Calculated properties

r2SCAN+rVV10 run on adsorption structure of SiH₃Cl on bare, non-hydroxylated m-ZrO₂(1̄11), molecular adsorbate, areal density 0.75 nm⁻² (remark: at best metastable, as a reacted form is lower in r2SCAN+rVV10) finished: shortest adsorbate–surface Cl–Zr distance = 2.73 Å, shortest adsorbate–surface H–Zr distance = 2.27 Å, shortest adsorbate–surface Si–O distance = 1.68 Å, largest Δd(Si-Cl) on adsorption = 0.218 Å, largest Δd(Si-H) on adsorption = 0.170 Å